DFT results

At the DFT (r2SCAN) level, Mg2Al3Si2 in C2/m, No. 12 shows a DOS(EF) of 0.30 per eV per atom.